Within r2SCAN+rVV10, Y substituting for Hf (site 1 of 2) in Hf2NbTi5Si8 (space group Pmm2) (1 in 4) is found to have a density of states N(E) averaged over approximately EF ± 0.4 eV of 0.524 states/eV per atom.
ordered SbSn0.75Ge1.25 (space group P2, No. 3) was studied in r2SCAN, where its density of states N(E) averaged over approximately EF ± 0.4 eV equals 0.421 states/eV per atom.
Within LDA, an Au dopant on a Pd site in NiPdSi2 (space group P21/m, No. 11) (1 in 8) is found to have a density of states N(E) averaged over approximately EF ± 0.4 eV of 0.333 states/eV per atom.
Within PBE, an Ag dopant on a Zn site (12-fold site) in Zn5Ta4 (space group I4/mmm, No. 139) (20% Ag) is found to have a density of states N(E) averaged over approximately EF ± 0.4 eV of 0.528 states/eV per atom.
Within r2SCAN, ordered Hf0.5Ti0.5Si (space group P21/m, No. 11) (remark: doubtful: the average over energy may be far from the value at the Fermi level itself, and can even change the other way) is found to have a density of states N(E) averaged over approximately EF ± 0.4 eV of 0.334 states/eV per atom.
An In dopant on a Sn site (site 1 of 2) in ordered Na0.5Li0.5Sn2As2 (space group P-1, No. 2) (1 in 12) was studied in PBE, where its density of states N(E) averaged over approximately EF ± 0.4 eV equals 0.277 states/eV per atom.
Sr2MgIn3Ag2 (space group I4mm) was studied in PBE, where its density of states N(E) averaged over approximately EF ± 0.4 eV equals 0.411 states/eV per atom.
An O dopant on a N site (site 2 of 3) in TiZrHfN3 (space group C2, No. 5) (1 in 15) was studied in PBEsol, where its density of states N(E) averaged over approximately EF ± 0.4 eV equals 0.381 states/eV per atom.
WNbS2Se2 (space group P-6m2, No. 187) was studied in vdW-DF (remark: doubtful), where its density of states N(E) averaged over approximately EF ± 0.4 eV equals 0.421 states/eV per atom.
Within LDA, a neutral vacant Li site (next to 4 N) in NiFeLi6N4 (space group I222, No. 23) (24-atom cell) is found to have a density of states N(E) averaged over approximately EF ± 0.4 eV of 0.301 states/eV per atom, a spin polarization P close to the Fermi level of 17.16 %, a net magnetic moment of the simulation cell (spin only) of 2.873 μB and a maximum site-projected spin moment of 1.118 μB.
A Na dopant on a Hf site (site 2 of 2) in NbTiHf2N4 (space group Pmn21, No. 31) (12.5% Na) was studied in RPBE, where its density of states N(E) averaged over approximately EF ± 0.4 eV equals 0.284 states/eV per atom.
Within r2SCAN, a Ta dopant on a Hf site (3-fold site) in Hf8C5 (space group R-3m, No. 166) (12.5% Ta) (remark: doubtful: the average over energy may be far from the value at the Fermi level itself, and can even change the other way) is found to have a density of states N(E) averaged over approximately EF ± 0.4 eV of 0.305 states/eV per atom.
Within r2SCAN, A15 V3Ge (space group Pm-3n) is found to have a density of states N(E) averaged over approximately EF ± 0.4 eV of 1.196 states/eV per atom.
Within PBE, a neutral Mn vacancy in MnZn3 (space group P4/mmm) (32-atom cell) is found to have a density of states N(E) averaged over approximately EF ± 0.4 eV of 0.465 states/eV per atom, a spin polarization P close to the Fermi level of -7.33 %, a net magnetic moment of the simulation cell (spin only) of 3.599 μB and a maximum site-projected spin moment of 3.130 μB.
Within PBEsol, a Zn dopant on a Ga site in Ga2Pt (space group I4/mmm, No. 139) (under -0.8% of biaxial strain in the (001) plane, 12.5% Zn) is found to have a density of states N(E) averaged over approximately EF ± 0.4 eV of 0.368 states/eV per atom.
Within PBEsol, the (11-20) surface of NiAs-type zirconium monotelluride (space group P63/mmc, No. 194) (7.4 Å film) is found to have a density of states N(E) averaged over approximately EF ± 0.4 eV of 0.676 states/eV per atom.
Within PBE, a N dopant on an O site (site 1 of 4) in Re2WO9 (space group P4/mmm, No. 123) (5.56% N) is found to have a density of states N(E) averaged over approximately EF ± 0.4 eV of 0.170 states/eV per atom.
Cu4Zr3Si2 (space group P-62m, No. 189) was studied in PBE, where its density of states N(E) averaged over approximately EF ± 0.4 eV equals 0.419 states/eV per atom.
Within rSCAN, an As dopant on a S site in PtSnSSe3 (space group P3m1, No. 156) (1 in 4) is found to have a density of states N(E) averaged over approximately EF ± 0.4 eV of 0.161 states/eV per atom.
Within PBEsol, a neutral vacant Ti site in VTiSi4 (space group P2/c, No. 13) (24-atom cell) is found to have a density of states N(E) averaged over approximately EF ± 0.4 eV of 0.341 states/eV per atom.
A neutral vacant Cd site in Cd2PdPt (space group C2/m, No. 12) (36-atom cell) was studied in PBE, where its density of states N(E) averaged over approximately EF ± 0.4 eV equals 0.477 states/eV per atom.
Within PBEsol, TaTiSi4 (space group C2, No. 5) is found to have a density of states N(E) averaged over approximately EF ± 0.4 eV of 0.404 states/eV per atom.
Within LDA, Sb substituting for P in LiFeP (space group P4/nmm) (1 in 8) (remark: doubtful) is found to have a density of states N(E) averaged over approximately EF ± 0.4 eV of 0.510 states/eV per atom.
Within PBE, the (11-20) surface of GaSe (space group P63/mmc) (3.8 Å film) is found to have a density of states N(E) averaged over approximately EF ± 0.4 eV of 0.421 states/eV per atom.
Within PBEsol, N substituting for O (next to 2 Ta) in Ba2HfTaO6 (space group P4/mmm) (8.33% N) is found to have a density of states N(E) averaged over approximately EF ± 0.4 eV of 0.128 states/eV per atom.
Within LDA, PbBiK (space group Imma, No. 74) (remark: doubtful: the k-mesh, or the interpolation on it, may be too coarse) is found to have a density of states N(E) averaged over approximately EF ± 0.4 eV of 0.420 states/eV per atom.
Within PBEsol, a Zn dopant on a Fe site in L12 FeNi3 (12.5% Zn) is found to have a density of states N(E) averaged over approximately EF ± 0.4 eV of 0.840 states/eV per atom, a spin polarization P close to the Fermi level of -53.72 %, a net magnetic moment of the simulation cell (spin only) of 33.44 μB and a maximum site-projected spin moment of 2.815 μB.
Within PBEsol, AuAg9InSn (space group Pm) is found to have a density of states N(E) averaged over approximately EF ± 0.4 eV of 0.290 states/eV per atom.
4H-metallic silver was studied in LDA, where its density of states N(E) averaged over approximately EF ± 0.4 eV equals 0.263 states/eV per atom and its highest zone-center phonon frequency of the computed cell equals 190.1 cm-1.
Within r2SCAN+D3(BJ)-ATM, MoTaS2Se2 (space group P-6m2, No. 187) (remark: doubtful) is found to have a density of states N(E) averaged over approximately EF ± 0.4 eV of 0.373 states/eV per atom.
A Cl dopant on a S site in a sheet of niobium(IV) sulfide (1 in 24) was studied in GFN1-xTB (tight binding), where its density of states N(E) averaged over approximately EF ± 0.4 eV equals 0.781 states/eV per atom.
Within BLYP, MoRe2O9 (space group Cmmm, No. 65) (remark: doubtful) is found to have a density of states N(E) averaged over approximately EF ± 0.4 eV of 0.308 states/eV per atom.